Calculated properties

At the DFT-r2SCAN level, BaGa₂GeS₆ (BGGS) [P3] shows an E_form of -1.09 eV/atom.

According to DFT-r2SCAN, Sc₂InN [P6₃/mmc] has an E_form of -1.33 eV/atom.

At the HSEsol level, Cu₈In₇CrSe₈S₈ [C2] shows an E_form of -0.59 eV/atom.

At the HSE06+D3 level, chalcopyrite zinc silicon arsenide shows an E_form of -0.24 eV/atom. When it is measured, the formation enthalpy is -0.241 eV/atom.

According to DFT-r2SCAN, Sm₄RhCu₃ [Pmm2] has an E_form of -0.38 eV/atom.

According to DFT-r2SCAN, HfAuGa [P-6m2] has an E_form of -0.57 eV/atom.

At the DFT-r2SCAN level, WPd₄ [R3̄m] shows an E_form of 0.01 eV/atom.

At the r²SCAN+rVV10 level, La₃AcO₄Cl₄ [Pmm2] shows an E_form of -3.58 eV/atom.

According to r²SCANh, Rb2Sn2Te3 [P21/c] has an E_form of -0.73 eV/atom.

According to r²SCAN+rVV10, Bi₃SbS₆ [Pmc2₁] has an E_form of -0.42 eV/atom.

According to DFT-r2SCAN, Fe₂Co [Cmcm] has an E_form of -0.17 eV/atom.

According to DFT-r2SCAN, TaW₃B₄ [Pmm2] has an E_form of -0.50 eV/atom.